Crystal	Symmetry	System	Theory	Remark	Result
reaction H2* → 2 H* on Si-terminated tetragonal MoSi2(112) precovered with 14.5 O per nm²	-	1.24 nm² cell	harmonic transition-state theory on RPBE//rev-vdW-DF2	the layer has a lower arrangement that the search missed; the surface itself rearranges; may include a further rebuilding of the surface	log10 of the probability of reaction per impinging gas molecule at 300 °C, provided the layer does not block it -14.2
interstitial hydrogen near the interface between amorphous HfO₂ and the underlying amorphous InGaZn₄O₇	-	5.8 Å into the amorphous HfO2 from interface 2, bonded to 1 O at charge +1, bonded to 2 Hf at charge -1	HSE06	one site in one model; a metastable level; this method missed its lab check; includes rebonding	Franck–Condon (vertical) transition level from charge -1 to 0, above E_v of a-InGaZn₄O₇ 0.26 eV; lattice relaxation energy following the vertical -1 → 0 transition 1.79 eV; mass-weighted atomic displacement on charge capture or emission, ΔQ (0/-1) 20.6 amu^½ Å
amorphous In-Ga-Zn oxide (In:Ga:Zn = 1:1:4)	-	In atom (neighbours O at 2.07, 2.12, 2.13, 2.16 and 2.29 Å; nearest metal Zn at 3.11 Å; 5.38 Å from the defect) at an O vacancy holding one H (charge 0; as H on metal; the missing O was bonded to 2 Ga and 2 Zn; nearest metals Zn at 1.4 Å, Ga at 1.9 Å, Ga at 2.3 Å, Zn at 2.6 Å and Zn at 3.0 Å)	r²SCAN	not checked against measurements; a learned potential made the glass; this method's Ga and In couplings were 30 to 70% too small in two measured radicals; the isotropic part lacks core polarization; this form is never the stable one in HSE06	¹¹⁵In isotropic hyperfine coupling constant -36.3 MHz; principal value of A(¹¹⁵In) with the smallest magnitude -34.9 MHz; principal ¹¹⁵In hyperfine coupling constant of intermediate magnitude -35.2 MHz; largest-magnitude principal value of the ¹¹⁵In hyperfine tensor -38.7 MHz
interstitial H at the asymmetric 70° grain boundary (10 -6 -4 1)/(8 -6 -2 -9) in hcp Ru	-	site ranked 58 of 112 from the most stable by a learned potential, 0.99 solute atoms per nm²	r²SCAN	not checked against measurements; it moved off that site as it relaxed	segregation energy vs. lowest-energy bulk site in Ru (E_seg < 0: bound) -0.24 eV
isolated neutral Be–Y diatomic system	-	lowest electronic state found, relative to the separate atoms	scalar-relativistic Hartree-Fock	not checked against measurements	interaction potential at an internuclear distance of 2.4 Å 0.051 eV
gas-phase dissociative ionization e⁻ + Hf(NH2)3(NMe2) → Hf(NH2)2(NMe2)⁺ + NH2 + 2 e⁻	-	-	PBE0-D3(BJ)//ωB97X-D3(BJ)	not checked against measurements	E_th (thermochemical, 0 K) 10.00 eV
beta-Si3N4	P63/m	B on Si's site next to Ge on Si's site, charge -1, atom: N with 1 B at 1.58 Å, 1 Si at 1.71 Å and 1 Ge at 1.81 Å, 1.6 Å from the defect	HSE06 ΔSCF on r²SCAN geometries	such values missed their lab check	nitrogen 1s core-electron binding energy minus its value at the same site in the defect-free lattice -0.93 eV; ΔE_B(N 1s) relative to the perfect-crystal N site average -1.23 eV
polar orthorhombic (space group No. 29) Hf₀.₅Zr₀.₅O₂ co-substituted with Al (3.12% of cation sites) and Y (3.12% of cation sites) plus compensating O-site vacancies (1.56% of O sites)	-	stress-free, one quasi-random Hf15Zr15AlYO63 cell, single domain, axis 1 the long one and 3 along the polarization as counted from fluorite	r²SCAN+rVV10	not checked against measurements	elastic constant C44 83 GPa; elastic constant C55 79 GPa; elastic constant C66 117 GPa
gas-phase reaction Se(nPr)Cl → SeCl + nPr	-	-	ωB97M-V//PBE0-D3(BJ)	-	bond strength as the dissociation enthalpy at T = 298 K 255.9 kJ mol⁻¹; ΔG (298 K, 1 bar) 205 kJ mol⁻¹; ΔG (500 K, 1 bar) 170 kJ mol⁻¹; ΔG (700 K, 1 bar) 135 kJ mol⁻¹
otherwise clean Si(001)-(2×1) with all first-layer atoms being Ge	-	reaction GeH2* → GeH* + H* (decomposition of an adsorbed fragment; the group's H moves to a surface Ge atom that is bonded to its site) bridging neighbouring atoms of two dimers in one row (Ge and Ge), 2.36 nm² cell	RPBE//r²SCAN+rVV10	r2SCAN+rVV10 missed its lab check on barriers; a lower path may exist; the reference surface relaxed to a lower form	E_a 1.02 eV; reverse activation barrier E_a(rev) 0.97 eV
fragmentation of gaseous ScI₂(OH) into ScI₂ and OH⁻ upon electron capture	-	-	PBE0-D3(BJ)//ωB97X-D3(BJ)	not checked against measurements	E_th (thermochemical, 0 K) 3.75 eV
unimolecular decomposition of the free NiF₃ cation to F + NiF₂⁺	-	-	ωB97M-V//ωB97X-D3(BJ)	not checked against measurements; a ground state's spin is unsure	dissociation energy at 0 K 0.48 eV
wurtzite BeO doped with 8.33% Zn on the cation sites	-	stress-free, one quasi-random Be44Zn4O48 cell	r²SCAN+rVV10	not checked against measurements	open-circuit longitudinal sound velocity along the c axis 11.52 km/s
AsH₃ adsorbed on CH₃-terminated Si(111), with one CH₃ on each top Si atom	-	coverage 0.87 per nm², intact	HSE06-D3//r²SCAN+rVV10	not checked against measurements	binding energy to the surface (negative if bound) -0.19 eV
gas-phase reaction ZnH(NEt2) → Zn(NEt2) + H	-	-	a collision-limit estimate on ωB97M(2)//PBE0-D3(BJ)	not checked against measurements	upper-bound log10 k(p→∞) at 200 °C, with k in s⁻¹ -21.4; upper-bound log10 k(p→∞) at 300 °C, with k in s⁻¹ -14.7; upper-bound log10 k(p→∞) at 400 °C, with k in s⁻¹ -10.0
water attack on the SiN_x model cluster Si(NH₂)F₂-NHSiH₃ in the aqueous phase with rupture of the Si–N bond	-	3 further explicit waters, in pure water, associative path	LC-ωPBE-D3(BJ)/SMD//B3LYP-D4	this method missed its lab check	relative Gibbs energy of the pre-reactive complex (25 °C, separated reactants as zero) 22.7 kJ mol⁻¹; Gibbs free energy of the first transition state (Si-O bond formation) relative to the separated reactants at 25 °C 35.6 kJ mol⁻¹; free energy of intermediate 1 (adduct) at 25 °C with respect to the separated reactants 20.5 kJ mol⁻¹; relative free energy of the second transition structure (H transfer) at 25 °C, with the sum of the isolated reactants set to zero 36.3 kJ mol⁻¹; Gibbs free energy of the second intermediate (adduct) relative to the separated reactants at 25 °C 34.0 kJ mol⁻¹; relative Gibbs energy of intermediate 3 (adduct, 25 °C, separated reactants = 0) -35.4 kJ mol⁻¹
single Fe atom on freestanding 1H-TaS₂ monolayer with one S vacancy in the top S layer	-	-	r²SCAN+rVV10 on rev-vdW-DF2 geometries	this method missed its lab check; noisy, as this method makes the sheet falsely magnetic	binding energy at the most stable site, relative to the free atom (positive = bound) 3.91 eV; transition-state energy for penetration relative to the free atom -1.80 eV; energy change from an adatom on the pristine sheet to the most stable site 0.05 eV; transition-state energy for passing through the sheet, relative to an adatom on the pristine sheet 2.16 eV
H/Si(001)-(2×1) with one As atom at the nearest like surface site not directly bonded to the active site	-	reaction H* + H* → H2(g) (recombinative desorption) at the two atoms of one dimer (Si-H and Si-H), no H on As, 2.36 nm² cell	transition-state theory on r²SCAN+rVV10	this method missed its lab check on barriers	base-10 logarithm of the barrier-crossing rate constant in s⁻¹ at 400 °C -6.2; base-10 logarithm of the barrier-crossing rate constant in s⁻¹ at 600 °C -1.7; base-10 logarithm of the barrier-crossing rate constant in s⁻¹ at 800 °C 1.2; base-10 logarithm of the barrier-crossing rate constant in s⁻¹ at 1000 °C 3.1
[MgF(OH)(H₂O)₄] dissolved in water	-	distorted octahedral, singlet	B3LYP-D4/C-PCM with no outer waters	-	internuclear distance of the Mg–F bond 1.898 Å; Mg–O distance to the hydroxido ligand 2.014 Å; shortest Mg–OH2 bond length 2.131 Å; d_max(Mg–OH2) 2.272 Å
monoclinic HfO₂	-	point defect P_O, on the O site with 3 Hf neighbours at a mean 2.08 Å, net spin 0 μB at charge +1 and 1 μB at charge 0	HSE06	it has rearranged away from the named sites; a lower electronic state was found; one charge is never the lowest (negative U); the host also self-traps holes; such energies were too low in their lab check	vertical emission energy for radiative hole capture at charge state 0 1.56 eV; vertical photoionization energy for hole emission from charge state +1 5.49 eV
amorphous Al₂O₃ with 7.2 OH/nm²	-	reaction O-[C4H12NSi]* + MoCl5 → O-MoCl4* + [C4H12NSi]Cl at a full inhibitor layer of bis(dimethylamino)dimethylsilane (bound by SiMe2(NMe2)2 + H* → SiC4H12N* + C2H7N; 1.8 per nm²), 1.11 nm² cell, gas at 10 Pa	transition-state theory on r²SCAN+rVV10	not checked against measurements; an unconfirmed saddle; one patch of a glass that a learned potential made; other bonds change too; the slab has a lower form; with estimated vibrations	base-10 logarithm of the per-site net rate in s⁻¹ at 250 °C, assuming no competing reactions -7.1; base-10 logarithm of the per-site net rate in s⁻¹ at 400 °C, assuming no competing reactions -6.0; base-10 logarithm of the per-site net rate in s⁻¹ at 550 °C, assuming no competing reactions -5.4
4H-SiC	-	point defect Ga_C, 4H polytype, hexagonal (h) C site, charge -1, no free-carrier scattering, 1e20 defects/cm³	r²SCAN + T-matrix and Boltzmann transport	this method missed its lab check on dopants that give free carriers; the defect's scattering is probably a little low	average phonon-defect scattering rate at 2 THz 0.58 ns⁻¹; average phonon-defect scattering rate at 3 THz 4.7 ns⁻¹; average phonon-defect scattering rate at 4 THz 41 ns⁻¹; average phonon-defect scattering rate at 6 THz 190 ns⁻¹; average phonon-defect scattering rate at 8 THz 110 ns⁻¹; average phonon-defect scattering rate at 12 THz 110 ns⁻¹
gaseous LaCp2(OiPr)	-	-	PBE0-D3(BJ)	-	minimum La-C distance from the central atom to a ligand 2.814 Å; r_max(La–C), central atom to ligand 2.837 Å; La-O bond length (central atom to ligand) 2.128 Å; central La atomic charge from intrinsic atomic orbitals 1.20 e; QTAIM charge on the central La 1.99 e
CH₃OH* → CH₃* + OH* on Ru/Si-terminated RuSi(110) with the CsCl structure	-	-	harmonic transition-state theory on RPBE//rev-vdW-DF2	-	log10(k_f/s⁻¹) at 200 °C 1.6; log10(k_f/s⁻¹) at 300 °C 3.9; log10(k_f/s⁻¹) at 400 °C 5.5; 300 °C reverse rate constant per site at unit coverages, log10(k/s⁻¹) -0.8; log10 of the reaction probability per gas-surface collision at 300 °C -12.5